Simulation summary

DFT (r2SCAN) gives O at infinite dilution in orthorhombic Al₅Mo₇N₁₄ [Cmcm, #63] a relaxation volume of O on the N site of 1.3 Å^3.